DFT results

PBE run on trigonal Zn2SSe in P3m1, trigonal, P3m1 ordering, 38% unlike pairs finished: energy relative to the P63mc ordering = -0.121 meV atom⁻¹